crystal & symmetry & case & method & result & experiment \\
\hline
K2AuCuSe2 & #12 & lattice parameters set to Rb2AuCuSe2 values & HSE06 & computed lowest direct band-gap energy E_dir 2.387 eV & - \\
c-ZrO2 & - & - & HSE06 & computed E_gap 5.02 eV & band gap 5.8 eV (cubic fluorite, indirect) \\